the gas-phase abstraction CuI + H → Cu + HI / transition-state theory with Eckart tunneling on PBE0-D3(BJ)//ωB97X-D3(BJ) (remark: not checked against measurements; in ωB97M-V at 300 °C it's limited by collisions, so only an upper bound; overstated, as the saddle lies below the reactants; the pair may be trapped as a complex) / log10 of the high-pressure-limit rate constant (cm³ molecule⁻¹ s⁻¹) at 100 °C: -8.7 / log10 of the high-pressure-limit rate constant (cm³ molecule⁻¹ s⁻¹) at 200 °C: -8.6 / log10 of the high-pressure-limit rate constant (cm³ molecule⁻¹ s⁻¹) at 300 °C: -8.6 / log10 of the high-pressure-limit rate constant (cm³ molecule⁻¹ s⁻¹) at 400 °C: -8.6
the gas-phase oxidative addition IrCl3 + H2 → IrH2Cl3 / transition-state theory with Eckart tunneling on r2SCAN-D4//ωB97X-D3(BJ) (remark: the same calculation in ωB97M-V missed its lab check on rates; a lower saddle may exist; needs a change of spin, so may be far slower; overstated, as the saddle lies below the reactants; may be far slower at low pressure; strong spin-orbit coupling is left out) / log10 k (k in cm³ molecule⁻¹ s⁻¹, 100 °C, triplet path, high-pressure limit): -8.8 / log10 k (k in cm³ molecule⁻¹ s⁻¹, 200 °C, triplet path, high-pressure limit): -8.8 / log10 k (k in cm³ molecule⁻¹ s⁻¹, 300 °C, triplet path, high-pressure limit): -8.8 / log10 k (k in cm³ molecule⁻¹ s⁻¹, 400 °C, triplet path, high-pressure limit): -8.9
WO2Cl2 + HCHO → W(HCOO)(OH)Cl2 (addition, gas phase) / transition-state theory with Eckart tunneling on ωB97M-V//ωB97X-D3(BJ) (remark: not checked against measurements; needs a change of spin, so may be far slower; may be far slower at low pressure; a path in another spin may be far faster; strong spin-orbit coupling is left out) / log10 of the high-pressure-limit rate constant (cm³ molecule⁻¹ s⁻¹) for the singlet pathway at 100 °C: -44.0 / log10 of the high-pressure-limit rate constant (cm³ molecule⁻¹ s⁻¹) for the singlet pathway at 200 °C: -38.4 / log10 of the high-pressure-limit rate constant (cm³ molecule⁻¹ s⁻¹) for the singlet pathway at 300 °C: -34.5 / log10 of the high-pressure-limit rate constant (cm³ molecule⁻¹ s⁻¹) for the singlet pathway at 400 °C: -31.7
the gas-phase oxygen transfer WO2Cl2 + CO → WOCl2 + CO2 / transition-state theory with Eckart tunneling on PBE0-D3(BJ)//ωB97X-D3(BJ) (remark: the same calculation in ωB97M-V missed its lab check on rates; needs a change of spin, so may be far slower; strong spin-orbit coupling is left out) / log10 of the high-pressure-limit rate constant (cm³ molecule⁻¹ s⁻¹) for the singlet pathway at 100 °C: -25.5 / log10 of the high-pressure-limit rate constant (cm³ molecule⁻¹ s⁻¹) for the singlet pathway at 200 °C: -23.0 / log10 of the high-pressure-limit rate constant (cm³ molecule⁻¹ s⁻¹) for the singlet pathway at 300 °C: -21.3 / log10 of the high-pressure-limit rate constant (cm³ molecule⁻¹ s⁻¹) for the singlet pathway at 400 °C: -20.1
the gas-phase protolysis WH2Cp2 + HCl → WH2CpCl + CpH / transition-state theory with Eckart tunneling on r2SCAN-D4//ωB97X-D3(BJ) (remark: the same calculation in ωB97M-V missed its lab check on rates; a far lower saddle may exist) / log10 of the high-pressure-limit rate constant (cm³ molecule⁻¹ s⁻¹) at 100 °C: -26.7 / log10 of the high-pressure-limit rate constant (cm³ molecule⁻¹ s⁻¹) at 200 °C: -23.8 / log10 of the high-pressure-limit rate constant (cm³ molecule⁻¹ s⁻¹) at 300 °C: -21.9 / log10 of the high-pressure-limit rate constant (cm³ molecule⁻¹ s⁻¹) at 400 °C: -20.6
gas-phase reaction Hf(CH3)2Cp2 + cyclo[OSiH2OSiH2OSiH2] → Hf(OSiH2OSiH2OSiH2(cyclo[CHCHCHCHCH]))(CH3)2Cp, second reactant: a molecular model of a siloxane ring of three Si; surface modeled: silica / transition-state theory with Eckart tunneling on PBE0-D3(BJ)//ωB97X-D3(BJ) (remark: not checked against measurements; another of the model's groups binds in the highest saddle, which may lie too low) / log10 of the high-pressure-limit rate constant (cm³ molecule⁻¹ s⁻¹) at 100 °C: -37.6 / log10 of the high-pressure-limit rate constant (cm³ molecule⁻¹ s⁻¹) at 200 °C: -33.0 / log10 of the high-pressure-limit rate constant (cm³ molecule⁻¹ s⁻¹) at 300 °C: -29.9 / log10 of the high-pressure-limit rate constant (cm³ molecule⁻¹ s⁻¹) at 400 °C: -27.8
gas-phase reaction Ru(tmm)(CO)2 + C6H5OH → RuH(OC6H5)(tmm)(CO)2, second reactant: a molecular model of a phenolic hydroxyl; surface modeled: an oxidised carbon mask, or a resist; tmm: trimethylenemethane / transition-state theory with Eckart tunneling on r2SCAN-D4//ωB97X-D3(BJ) (ωB97X-V for some structures) (remark: not checked against measurements; in ωB97M-V at 300 °C it's limited by the product's own Gibbs energy, so only an upper bound; a species has a lower, rearranged form; a lower saddle may exist; needs a change of spin, so may be far slower; a species is a high-lying triplet, not what would really form) / log10 of the high-pressure-limit rate constant (cm³ molecule⁻¹ s⁻¹) for the singlet pathway at 100 °C: -28.1 / log10 of the high-pressure-limit rate constant (cm³ molecule⁻¹ s⁻¹) for the singlet pathway at 200 °C: -25.1 / log10 of the high-pressure-limit rate constant (cm³ molecule⁻¹ s⁻¹) for the singlet pathway at 300 °C: -23.0 / log10 of the high-pressure-limit rate constant (cm³ molecule⁻¹ s⁻¹) for the singlet pathway at 400 °C: -21.6
metathesis reaction BBr3 + Si2H6 → BHBr2 + SiH3SiH2Br in the gas phase / transition-state theory with Eckart tunneling on ωB97M-V//ωB97X-D3(BJ) (remark: not checked against measurements) / log10 of the high-pressure-limit rate constant (cm³ molecule⁻¹ s⁻¹) at 100 °C: -25.1 / log10 of the high-pressure-limit rate constant (cm³ molecule⁻¹ s⁻¹) at 200 °C: -22.8 / log10 of the high-pressure-limit rate constant (cm³ molecule⁻¹ s⁻¹) at 300 °C: -21.3 / log10 of the high-pressure-limit rate constant (cm³ molecule⁻¹ s⁻¹) at 400 °C: -20.2
gas-phase oxidative addition Ir(MeCp) + CH3OH → IrH(CH3O)(MeCp) / transition-state theory with Eckart tunneling on ωB97M-V//ωB97X-D3(BJ) (remark: this method missed its lab check on rates; needs a change of spin, so may be far slower; overstated, as the saddle lies below the reactants; may be far slower at low pressure; strong spin-orbit coupling is left out) / log10 of the high-pressure-limit rate constant (cm³ molecule⁻¹ s⁻¹) for the singlet pathway at 100 °C: -9.4 / log10 of the high-pressure-limit rate constant (cm³ molecule⁻¹ s⁻¹) for the singlet pathway at 200 °C: -9.5 / log10 of the high-pressure-limit rate constant (cm³ molecule⁻¹ s⁻¹) for the singlet pathway at 300 °C: -10.1 / log10 of the high-pressure-limit rate constant (cm³ molecule⁻¹ s⁻¹) for the singlet pathway at 400 °C: -10.8
Mo(CO)5 + H2O → MoH(OH)(CO)5 (gas phase, oxidative addition) / transition-state theory with Eckart tunneling on r2SCAN-D4//ωB97X-D3(BJ) (remark: the same calculation in ωB97M-V missed its lab check on rates; may be far slower at low pressure) / log10 of the high-pressure-limit rate constant (cm³ molecule⁻¹ s⁻¹) at 100 °C: -26.1 / log10 of the high-pressure-limit rate constant (cm³ molecule⁻¹ s⁻¹) at 200 °C: -23.3 / log10 of the high-pressure-limit rate constant (cm³ molecule⁻¹ s⁻¹) at 300 °C: -21.4 / log10 of the high-pressure-limit rate constant (cm³ molecule⁻¹ s⁻¹) at 400 °C: -20.0
metathesis reaction WOF4 + AlH3 → WH(O)F3 + AlH2F in the gas phase / transition-state theory with Eckart tunneling on PBE0-D3(BJ)//ωB97X-D3(BJ) (remark: not checked against measurements; in ωB97M-V at 300 °C it's limited by collisions, so only an upper bound; overstated, as the saddle lies below the reactants) / log10 of the high-pressure-limit rate constant (cm³ molecule⁻¹ s⁻¹) at 100 °C: -9.4 / log10 of the high-pressure-limit rate constant (cm³ molecule⁻¹ s⁻¹) at 200 °C: -9.3 / log10 of the high-pressure-limit rate constant (cm³ molecule⁻¹ s⁻¹) at 300 °C: -9.3 / log10 of the high-pressure-limit rate constant (cm³ molecule⁻¹ s⁻¹) at 400 °C: -9.2
reaction of Al(CH3)2Cl with SiHCl3 to form Al(SiCl3)(CH3)2 and HCl in the gas phase / transition-state theory with Eckart tunneling on PW6B95-D3(BJ)//ωB97X-D3(BJ) (remark: not checked against measurements) / log10 of the high-pressure-limit rate constant (cm³ molecule⁻¹ s⁻¹) at 100 °C: -35.7 / log10 of the high-pressure-limit rate constant (cm³ molecule⁻¹ s⁻¹) at 200 °C: -31.2 / log10 of the high-pressure-limit rate constant (cm³ molecule⁻¹ s⁻¹) at 300 °C: -28.3 / log10 of the high-pressure-limit rate constant (cm³ molecule⁻¹ s⁻¹) at 400 °C: -26.2
gas-phase reaction HfI4 + SiCl(OSiH3)3 → HfClI3 + SiI(OSiH3)3, second reactant: a molecular model of a chloride; surface modeled: silica / transition-state theory with Eckart tunneling on PW6B95-D3(BJ)//ωB97X-D3(BJ) (remark: not checked against measurements; another of the model's groups binds in the highest saddle, which may lie too low) / log10 of the high-pressure-limit rate constant (cm³ molecule⁻¹ s⁻¹) at 100 °C: -23.7 / log10 of the high-pressure-limit rate constant (cm³ molecule⁻¹ s⁻¹) at 200 °C: -22.4 / log10 of the high-pressure-limit rate constant (cm³ molecule⁻¹ s⁻¹) at 300 °C: -21.4 / log10 of the high-pressure-limit rate constant (cm³ molecule⁻¹ s⁻¹) at 400 °C: -20.7
gas-phase protolysis Mo(CH2CHCH2)Cp(CO)2 + HCOOH → Mo(CH2CHCH2)(HCOO)(CO)2 + CpH / transition-state theory with Eckart tunneling on r2SCAN-D4//ωB97X-D3(BJ) (remark: the same calculation in ωB97M-V missed its lab check on rates; part of the path wasn't followed, so the barrier may be higher) / log10 of the high-pressure-limit rate constant (cm³ molecule⁻¹ s⁻¹) at 100 °C: -31.9 / log10 of the high-pressure-limit rate constant (cm³ molecule⁻¹ s⁻¹) at 200 °C: -28.4 / log10 of the high-pressure-limit rate constant (cm³ molecule⁻¹ s⁻¹) at 300 °C: -26.0 / log10 of the high-pressure-limit rate constant (cm³ molecule⁻¹ s⁻¹) at 400 °C: -24.3
reaction of TaI5 with SiH4 to form Ta(SiH3)I4 and HI in the gas phase / transition-state theory with Eckart tunneling on ωB97M-V//ωB97X-D3(BJ) (remark: not checked against measurements) / log10 of the high-pressure-limit rate constant (cm³ molecule⁻¹ s⁻¹) at 100 °C: -28.6 / log10 of the high-pressure-limit rate constant (cm³ molecule⁻¹ s⁻¹) at 200 °C: -25.3 / log10 of the high-pressure-limit rate constant (cm³ molecule⁻¹ s⁻¹) at 300 °C: -23.2 / log10 of the high-pressure-limit rate constant (cm³ molecule⁻¹ s⁻¹) at 400 °C: -21.6
the gas-phase abstraction ZnCl2 + SiH3 → ZnCl + SiH3Cl / transition-state theory with Eckart tunneling on ωB97M-V//ωB97X-D3(BJ) / log10 of the high-pressure-limit rate constant (cm³ molecule⁻¹ s⁻¹) at 100 °C: -13.6 / log10 of the high-pressure-limit rate constant (cm³ molecule⁻¹ s⁻¹) at 200 °C: -13.3 / log10 of the high-pressure-limit rate constant (cm³ molecule⁻¹ s⁻¹) at 300 °C: -13.1 / log10 of the high-pressure-limit rate constant (cm³ molecule⁻¹ s⁻¹) at 400 °C: -12.9
bimolecular gas-phase insertion step SiF2 + SiCl4 → SiCl3SiClF2 / transition-state theory with Eckart tunneling on PW6B95-D3(BJ)//ωB97X-D3(BJ) (remark: the same calculation in ωB97M-V missed its lab check on rates; may be far slower at low pressure) / log10 of the high-pressure-limit rate constant (cm³ molecule⁻¹ s⁻¹) at 100 °C: -23.2 / log10 of the high-pressure-limit rate constant (cm³ molecule⁻¹ s⁻¹) at 200 °C: -21.3 / log10 of the high-pressure-limit rate constant (cm³ molecule⁻¹ s⁻¹) at 300 °C: -20.0 / log10 of the high-pressure-limit rate constant (cm³ molecule⁻¹ s⁻¹) at 400 °C: -19.1
gas-phase reaction WF6 + Si(NH2)4 → W(NHSi(NH2)3)F5 + HF, second reactant: a molecular model of an amino group; surface modeled: silicon nitride / transition-state theory with Eckart tunneling on PBE0-D3(BJ)//ωB97X-D3(BJ) (remark: not checked against measurements; another of the model's groups binds in the highest saddle, which may lie too low) / log10 of the high-pressure-limit rate constant (cm³ molecule⁻¹ s⁻¹) at 100 °C: -23.8 / log10 of the high-pressure-limit rate constant (cm³ molecule⁻¹ s⁻¹) at 200 °C: -22.1 / log10 of the high-pressure-limit rate constant (cm³ molecule⁻¹ s⁻¹) at 300 °C: -20.9 / log10 of the high-pressure-limit rate constant (cm³ molecule⁻¹ s⁻¹) at 400 °C: -20.1
Ru(C6H6) + NH3 → RuH(C6H6)(NH2) (gas phase, oxidative addition) / transition-state theory with Eckart tunneling on r2SCAN-D4//ωB97X-D3(BJ) (ωB97X-V for some structures) (remark: the same calculation in ωB97M-V missed its lab check on rates; needs a change of spin, so may be far slower; may be far slower at low pressure) / log10 k (k in cm³ molecule⁻¹ s⁻¹, 100 °C, triplet path, high-pressure limit): -9.5 / log10 k (k in cm³ molecule⁻¹ s⁻¹, 200 °C, triplet path, high-pressure limit): -9.9 / log10 k (k in cm³ molecule⁻¹ s⁻¹, 300 °C, triplet path, high-pressure limit): -10.2 / log10 k (k in cm³ molecule⁻¹ s⁻¹, 400 °C, triplet path, high-pressure limit): -10.4
gas-phase reaction Hf(N(CH3)2)3Cp + Si(OH)(NH2)3 → Hf(OSi(NH2)3)(N(CH3)2)3 + CpH, second reactant: a molecular model of a silanol on nitride; surface modeled: silicon nitride / transition-state theory with Eckart tunneling on ωB97M-V//ωB97X-D3(BJ) (remark: not checked against measurements; another of the model's groups binds in the highest saddle, which may lie too low) / log10 of the high-pressure-limit rate constant (cm³ molecule⁻¹ s⁻¹) at 100 °C: -20.1 / log10 of the high-pressure-limit rate constant (cm³ molecule⁻¹ s⁻¹) at 200 °C: -19.6 / log10 of the high-pressure-limit rate constant (cm³ molecule⁻¹ s⁻¹) at 300 °C: -19.2 / log10 of the high-pressure-limit rate constant (cm³ molecule⁻¹ s⁻¹) at 400 °C: -18.9
gas-phase reaction MoOCl4 + SiH3OH → Mo(OSiH3)(OH)Cl4, second reactant: a molecular model of a lone silanol, in its smallest model; surface modeled: silica / transition-state theory with Eckart tunneling on CCSD(T)//ωB97X-D3(BJ) (ωB97X-V for some structures) (remark: not checked against measurements; its basis overbinds saddles with such heavy atoms, so the barrier is probably too low) / log10 of the high-pressure-limit rate constant (cm³ molecule⁻¹ s⁻¹) at 100 °C: -29.3 / log10 of the high-pressure-limit rate constant (cm³ molecule⁻¹ s⁻¹) at 200 °C: -26.3 / log10 of the high-pressure-limit rate constant (cm³ molecule⁻¹ s⁻¹) at 300 °C: -24.2 / log10 of the high-pressure-limit rate constant (cm³ molecule⁻¹ s⁻¹) at 400 °C: -22.7
the gas-phase ligand exchange MoO2I2 + SiH2Cl2 → MoH(O)2I + SiHCl2I / transition-state theory with Eckart tunneling on PBE0-D3(BJ)//ωB97X-D3(BJ) (remark: not checked against measurements) / log10 of the high-pressure-limit rate constant (cm³ molecule⁻¹ s⁻¹) at 100 °C: -28.9 / log10 of the high-pressure-limit rate constant (cm³ molecule⁻¹ s⁻¹) at 200 °C: -26.1 / log10 of the high-pressure-limit rate constant (cm³ molecule⁻¹ s⁻¹) at 300 °C: -24.2 / log10 of the high-pressure-limit rate constant (cm³ molecule⁻¹ s⁻¹) at 400 °C: -22.9
protonolysis reaction IrF6 + HN(CH3)2 → Ir(N(CH3)2)F5 + HF in the gas phase / transition-state theory with Eckart tunneling on PW6B95-D3(BJ)//ωB97X-D3(BJ) (remark: the same calculation in ωB97M-V missed its lab check on rates; needs a change of spin, so may be far slower; strong spin-orbit coupling is left out) / lg(k/cm³ molecule⁻¹ s⁻¹) for reaction on the quartet spin surface at 100 °C and p → ∞: -14.8 / lg(k/cm³ molecule⁻¹ s⁻¹) for reaction on the quartet spin surface at 200 °C and p → ∞: -14.3 / lg(k/cm³ molecule⁻¹ s⁻¹) for reaction on the quartet spin surface at 300 °C and p → ∞: -13.9 / lg(k/cm³ molecule⁻¹ s⁻¹) for reaction on the quartet spin surface at 400 °C and p → ∞: -13.6
gas-phase reaction MoOCl4 + Si(OCH3)(OSiH3)3 → MoO(OSi(OSiH3)3)Cl3 + CH3Cl, second reactant: a molecular model of a methoxy group; surface modeled: silica / transition-state theory with Eckart tunneling on PW6B95-D3(BJ)//ωB97X-D3(BJ) (remark: not checked against measurements) / log10 of the high-pressure-limit rate constant (cm³ molecule⁻¹ s⁻¹) at 100 °C: -41.1 / log10 of the high-pressure-limit rate constant (cm³ molecule⁻¹ s⁻¹) at 200 °C: -35.9 / log10 of the high-pressure-limit rate constant (cm³ molecule⁻¹ s⁻¹) at 300 °C: -32.5 / log10 of the high-pressure-limit rate constant (cm³ molecule⁻¹ s⁻¹) at 400 °C: -30.0